First-principles data

HSE06 gives monoclinic H1 O4 Se1 Tl1 (space group P21/m, monoclinic) a theoretical band gap Eg of 5.10 eV.
r²SCAN+rVV10 gives monoclinic Bi3 Pt1 (space group P21/m, monoclinic) an absorptive part of the interband relative permittivity at 3 eV of 16 and an absorptive part of the interband relative permittivity at 5 eV of 6.4.